Calculated properties

Q: What does r²SCAN ΔSCF on r²SCAN+rVV10 geometries give for a C atom (bonded to 3 H and N; one of 8 alike) of intact adsorbed Zr(NMe2)4 on hydroxyl-covered monoclinic HfO<sub>2</sub>(-111) with OH densities of 2.3 nm⁻² (terminal) and 2.3 nm⁻² (bridging) (surface coverage 0.76 nm⁻²) (remark: its lab check passed, but had no case like this; at best metastable, as a reacted form is lower)?
A: The C 1s core ionization energy (relative to the vacuum level of the surface with no adsorbate, calibrated using one experimental peak) is 290.08 eV.

Q: What does CCSD(T)//PBE0-D3(BJ) give for the gas-phase reaction SbCl2(NEtMe) → SbCl2 + NEtMe (remark: not checked against measurements)?
A: The reaction enthalpy for bond cleavage at 298 K is 240.5 kJ mol⁻¹.